Computed values

compound & theory & remark & base-10 logarithm of the per-site reverse rate constant in s⁻¹ at 300 °C and unit coverages \\
\hline
dissociation of adsorbed CH2ICO into adsorbed CHICO and H on Ru(0001) & harmonic transition-state theory on optB88-vdW//rev-vdW-DF2 & the same calculation in rev-vdW-DF2 missed its lab check on barriers; only an estimate, as no saddle converged; a reactant or product has no intact minimum & 7.2 \\
Mo(PF3)5* → Mo(PF3)4* + PF3* on Mo(110) & harmonic transition-state theory on RPBE//rev-vdW-DF2 & only an estimate, as no saddle converged; a reactant or product has no intact minimum & -0.9 \\
reaction TiF4* + Si* → TiF3* + SiF* on Si-terminated C54-TiSi2(111) & harmonic transition-state theory on optB88-vdW//rev-vdW-DF2 & the same calculation in rev-vdW-DF2 missed its lab check on barriers; the saddle is only one stage's, and another may be higher; DFT didn't follow the whole path & 7.3 \\
surface reaction Ir(CH2CHCH2)(CO)3* + O* ⟶ Ir(CH2CHCH2)(CO)2* + CO2* on the Ir(111) slab & harmonic transition-state theory on rev-vdW-DF2 & this method missed its lab check on barriers; a lower path, on which other bonds change too, may exist; only an estimate, as no saddle converged; further bonds break past the saddle & 0.9 \\